Q: What does hybrid DFT (HSE06) give for a neutral Al antisite on the Ni site in Ir$_2$CoNiAl$_4$ (space group P4/mmm, #123) (32 atoms per supercell, pure elements as reference) (remark: doubtful: it includes the strain energy of another functional's geometry)?
A: The formation enthalpy is 1.73 eV.

Task: estimate the DFT (LDA) result for InHBr (space group C2/m, #12) (remark: doubtful: it includes the strain energy of another functional's geometry).
Answer: ΔE$_f$ -0.50 eV/atom